At the r2SCAN+rVV10 level, CuZn (110) bonded to Ta₂O₅ (111) shows a spacing of 2.08 Å.
According to r2SCAN+rVV10, V(110) on RuO2(110) (rutile structure) has a spacing of 0.95 Å.
At the r2SCAN+rVV10 level, CuPd (110) bonded to CoSi (001) shows a spacing of 1.82 Å.
At the r2SCAN+rVV10 level, Ag (111) bonded to ZnTiO₃ (101̄4) shows a spacing of 1.78 Å.
At the r2SCAN+rVV10 level, TiAl (101) bonded to B-terminated ZrB₂ (0001) shows a spacing of 1.78 Å.
At the r2SCAN+rVV10 level, CuPd (110) bonded to corundum-structured Ga₂O₃ (011̄2) shows a spacing of 1.96 Å.
According to r2SCAN+rVV10, Co (0001) bonded to zinc blende-structured BN (110) has a spacing of 1.81 Å.
According to r2SCAN+rVV10, Ba(110) on PdCoO2(01−12) (delafossite structure) has a spacing of 1.60 Å.
At the r2SCAN+rVV10 level, Cd (0001) bonded to Ta₃N₅ (011) shows a spacing of 1.66 Å.
According to r2SCAN+rVV10, TiN (001) bonded to β-gallia-structured Al₂O₃ (100) has a spacing of 2.91 Å.
At the r2SCAN+rVV10 level, Cr(110) on AlN(11−20) (wurtzite structure) shows a spacing of 1.94 Å.
According to r2SCAN+rVV10, TiAl (101) bonded to PdCoO₂ (011̄1) has a spacing of 0.59 Å.